1. La2Te4O11 (space group C2/c): DD-r2SCANH with spin-orbit coupling excess of the least direct gap over the band gap by DD-r2SCANH 0.16 eV